First-principles data

layered hexagonal (held flat) Al0.67Sc0.33N with Zn on 8.33% of the cation sites and Hf on 8.33% of the cation sites, stress-free, one quasi-random Al24Sc16Hf4Zn4N48 cell by r²SCAN+rVV10 → average Bader charge of Al 2.50 e, average Bader charge of Sc 1.88 e, average Bader charge of Hf 2.35 e, average Bader charge of Zn 1.11 e, average Bader charge of N -2.17 e
dissociation of Ir(CH$_2$CHCH$_2$)$_3$* into Ir(CH$_2$CHCH$_2$)$_2$* and CH$_2$CHCH$_2$* on the Ir(111) surface precovered with CH$_2$CHCH$_2$ at 1.9 nm⁻², surface cell area 1.61 nm² by rev-vdW-DF2 (remark: this method missed its lab check on clean surfaces' barriers; it binds differently on the clean surface; the clean surface's value is doubtful) → ΔE$_{TS}$ relative to the clean surface (gas-phase reference for both) 0.76 eV
4H-SiC with SiO$_2$ films on its polar faces, C atom (bonded to 1 N at 1.53 Å and 3 Si at 1.95 to 1.98 Å; bonded to the added N; 1.4 Å into the 4H-SiC from the interface at the Si face (0001) of 4H-SiC) at a Si dangling bond (backed by three C) with N in place of the Si (charge +1; spin moment 1 μB; 1.2 Å into the 4H-SiC from the interface at the Si face (0001) of 4H-SiC) in a stack by HSE06 ΔSCF (remark: atoms' shifts narrowly missed their lab check; one small model of the interface; the mean of any spin-split line) → C 1s core-level shift relative to the mean binding energy inside defect-free 4H-SiC 2.21 eV
Si–Si bond-breaking reaction between OH⁻ and SiF$_3$-Si(SiH$_3$)$_2$GeH$_3$, a cluster model for SiGe, in water, plus 3 explicit H2O, etchant conc. 1 M, proceeding associatively by PBE0-D3(BJ)/SMD//B3LYP-D4 (remark: this method missed its lab check; the change with temperature is unreliable) → base-10 logarithm of the per-bond Eyring rate in s⁻¹ at 80 °C and an etchant concentration of 1 mol L⁻¹ 4.6
GaAs, Si-vacancy pair (SiGa–VGa), charge 0, spin 1, about C1 symmetry, nucleus: As with 3 Ga at 2.44 to 2.46 Å, 3.91 Å from the atom with the most spin by HSE06 (remark: the ground state is unsure; the isotropic part lacks core polarization; in a test radical the isotropic part was over 25% off the all-electron value) → isotropic part of the ⁷⁵As hyperfine interaction 180 MHz, ⁷⁵As anisotropic HFCC (A∥ − A$_{iso}$)/2 83.2 MHz
amorphous Ga-Zn oxide (Ga:Zn = 1:2), Zn atom (with a share of the trapped electrons; neighbours O at 1.86 and 1.99 Å; nearest metal Ga at 2.37 Å; 1.39 Å from the defect) at an O vacancy (charge 0; the missing O was bonded to 1 Ga and 3 Zn; nearest metals Zn at 1.4 Å, Ga at 1.7 Å, Zn at 2.5 Å, Zn at 2.7 Å and Zn at 2.8 Å) by r2SCAN (remark: such values missed their lab check; a learned potential made the glass) → ⁶⁷Zn quadrupolar coupling constant C_Q 48.5 MHz, asymmetry η$_Q$ of the quadrupole coupling tensor 0.65
AlI$_3$* → AlI$_2$* + I* on the Al-terminated Al$_3$Ta(110) surface with 8.6 CH$_3$O/nm² preadsorbed, surface cell area 1.4 nm² by harmonic transition-state theory on r²SCAN+rVV10//rev-vdW-DF2 (remark: the same calculation in rev-vdW-DF2 missed its lab check on clean surfaces' barriers; an adsorbed state may be short-lived; the layer has a lower arrangement that the search missed; the surface itself rearranges; only an estimate, as no saddle converged; may be too fast, as any rise to the separated fragments isn't counted) → log10 k$_f$(200 °C) in s⁻¹ 2.2, log10 k$_f$(300 °C) in s⁻¹ 4.0, log10 k$_f$(400 °C) in s⁻¹ 5.3
F-terminated Si(100)-(2×1) (one F per dimer atom), surface F atom (bonded to Si of the adsorbate; level with the adsorbate-free surface's top heavy atom) beside reacted SiH2I2 (split into FH2ISi (with F from the slab, with no bond to the surface) and I (on Si)), adsorbed at a surface density of 0.85 × 10¹⁴ per cm² by PBEsol ΔSCF on r²SCAN+rVV10 geometries (remark: its lab check passed, but had no case like this; other products may be lower) → F 1s BE (vs. E$_{vac}$ of the adsorbate-free surface, one-point calibration to experiment) 691.93 eV
SiC (F-43m), N on Si's site at the perfect screw dislocation, Burgers vector 1/2⟨110⟩, line along ⟨110⟩, core structure: glide set, reconstructed with a double period, one defect per 12.3 Å of line by HSE06 on r²SCAN geometries (remark: not checked against measurements) → most stable charge state at the dislocation core with the Fermi level at mid-gap 1 e, lowest-formation-energy charge state in the bulk crystal, E$_F$ at midgap 1 e, ε(+2/+1) − E$_{VBM}$,bulk at the core 0.83 eV, ε(+1/0) − E$_{VBM}$,bulk at the core 1.70 eV, ε(0/-1) − E$_{VBM}$,bulk at the core 1.78 eV, charge transition level ε(+1/0) in the bulk, relative to the VBM 1.86 eV
germanium-doped, cation-deficient ZnO, hexagonal BN-like polymorph with planarity enforced, 4.17% dopant and 4.17% compensating vacancies on cation sites, 0 GPa, Zn$_{44}$Ge$_2$O$_{48}$ quasirandom supercell, single configuration by HSE06 on r²SCAN+rVV10 geometries (remark: not checked against measurements) → energy above the wurtzite phase 102.7 meV per formula unit
hydroxyl-terminated α-Al$_2$O$_3$(0001), 15.3 bridging OH per nm², reaction O-H* + (O)2HfCl2* → (O)3HfCl* + HCl (later ligand exchange; following O-H* + HfCl4 → O-HfCl3* + HCl and then O-H* + O-HfCl3* → (O)2HfCl2* + HCl; the grafted Hf is bonded to two O and one OH of the surface), 1.37 nm² surface cell by transition-state theory on HSE06-D3(BJ)//r²SCAN+rVV10 (remark: r2SCAN+rVV10 missed its lab check on barriers; a lower path may exist; may be largely strain; the products lie above the transition state; the saddle may be that of another motion) → log10 of the rate coefficient for crossing the barrier, in s⁻¹, at 100 °C -11.4, log10 of the rate coefficient for crossing the barrier, in s⁻¹, at 200 °C -5.9, log10 of the rate coefficient for crossing the barrier, in s⁻¹, at 300 °C -2.4, log10 of the rate coefficient for crossing the barrier, in s⁻¹, at 400 °C 0.1
polar orthorhombic (Pca21) HfO2 with Tb on 6.25% of the cation sites and compensating vacancies on 1.56% of the O sites, stress-free, one quasi-random Hf30Tb2O63 cell, lowest unconstrained path found for polarization reversal in 32 formula units by PBEsol (remark: not checked against measurements) → ferroelectric switching barrier 49.7 meV per formula unit
amorphous In-Ga-Zn oxide (In:Ga:Zn = 2:3:1), In atom (bonded to 4 O at 2.06 to 2.14 Å), defect-free, quenched sample 7 by r²SCAN with semicore states (remark: such values missed their lab check, which had only other elements; a learned potential made the glass) → ¹¹⁵In quadrupolar coupling constant C_Q -190 MHz
α-cristobalite SiO2(101) with 4.9 single silanols per nm², band of the Hf-O stretch of OH bonded to Hf (one mode per cell) at the reacting site after the step O-Hf(C5H5)(NMe2)(OH)* + H2O → O-Hf(C5H5)(OH)2* + HNMe2 (earlier: HfCp(NMe2)3 binds at O-H and loses NMe2 as HNMe2, then H2O replaces the grafted group's NMe2 with OH, releasing HNMe2), 1.6 nm² cell by PBEsol (remark: such values missed their lab check in r2SCAN+rVV10; the product may have lower forms; less sure, as it couples to atoms that were held) → harmonic wavenumber 585 cm⁻¹
beta-Ga$_2$O$_3$ (C2/m), Li-Si pair (LiGa–SiGa), charge +1, spin 1, on the Ga site with 4 O at a mean 1.84 Å and the Ga site with 4 O at a mean 1.84 Å, about C1 symmetry, nucleus: O with 3 Ga at 1.85 to 2.00 Å, 4.93 Å from the atom with the most spin by HSE06 → ¹⁷O principal hyperfine coupling constant (smallest in magnitude) -4.83 MHz, principal component of A(¹⁷O) with the second-largest magnitude -4.89 MHz, oxygen-17 hyperfine interaction tensor eigenvalue farthest from zero -38.6 MHz, core correction A$_{1c}$ to the ¹⁷O Fermi-contact hyperfine coupling 9.48 MHz
ligand redistribution between SiH$_2$Br$_2$ and SiH$_4$ in the gas phase, giving 2 SiH$_3$Br by transition-state theory with Eckart tunneling on PBE0-D3(BJ)//ωB97X-D3(BJ) (remark: not checked against measurements) → log10 rate constant (cm3 molecule-1 s-1, 100 °C, high-P limit) -34.8, log10 rate constant (cm3 molecule-1 s-1, 200 °C, high-P limit) -30.1, log10 rate constant (cm3 molecule-1 s-1, 300 °C, high-P limit) -27.0, log10 rate constant (cm3 molecule-1 s-1, 400 °C, high-P limit) -24.8